RPBE//r²SCAN+rVV10 gives the reaction Zr* + 4 F* + 3 HCOOH(g) → ZrF(HCOO)3(g) + 3 HF(g) at the added Zr atom (originally bonded to 6 F) on β-ZrF4(100) with one extra ZrF4 unit (surface unit cell of 1.54 nm²) (remark: r2SCAN+rVV10 missed its lab check on which materials etch) an overall reaction energy per atom removed of 1.09 eV.